DFT results

crystal & space group & system & method & electronic DOS in a window of about ±0.4 eV centered on the Fermi energy [states/eV per atom] \\
\hline
K2WCl6 & #225 & - & PBEsol & 0.725 \\
ordered Sn0.5Ge0.1Si0.4 & #8 & Li_i (q = 0) center, 30-atom cell & PBEsol & 0.243 \\
Hf3CN2 & #164 & - & BLYP & 0.257 \\
Hf2TiC3 & #139 & B_C center (next to 5 Hf and 1 Ti), 1 in 15 & r2SCAN+D3(BJ) & 0.162 \\